Calculated properties

Task: estimate the r2SCAN+rVV10 result for BaCa2Se3 in P-3m1.
Answer: n-type DOS effective mass 1.0 m_e, effective DOS N$_{c}$ (T = 300 K) 2.7e+19 cm^-3, energy separation to the next conduction band 1.59 eV, hole eff. mass 0.72 m_e, m$_{dh}$* 0.70 m_e and N$_{v}$ at room temperature 1.5e+19 cm^-3

Q: What does DFT-r2SCAN give for Ag$_{2}$ZnF$_{8}$ in P4/mcc?
A: The n-type DOS effective mass is 2.6 m_e, the effective DOS N$_{c}$ (T = 300 K) is 1e+20 cm^-3, the energy separation to the next conduction band is 0.00 eV, the hole eff. mass is 2.8 m_e, the m$_{dh}$* is 5.2 m_e and the N$_{v}$ at room temperature is 3e+20 cm^-3.

Q: What does r2SCAN+U+rVV10 give for Tl3PbMn2Cl9 in P-3m1?
A: The n-type DOS effective mass is 1.6 m_e, the effective DOS N$_{c}$ (T = 300 K) is 5.3e+19 cm^-3, the energy separation to the next conduction band of the same spin is 0.00 eV, the hole eff. mass is 2.7 m_e, the m$_{dh}$* is 4.5 m_e and the N$_{v}$ at room temperature is 2.4e+20 cm^-3.

Task: estimate the r2SCAN+U result for K2Mn3O7 in P-1.
Answer: n-type DOS effective mass 5.9 m_e, effective DOS N$_{c}$ (T = 300 K) 3.6e+20 cm^-3, energy separation to the next conduction band of the same spin 0.00 eV, opposite-spin CB edge relative to the overall CB minimum 0.49 eV, hole eff. mass 15 m_e and m$_{dh}$* 9.5 m_e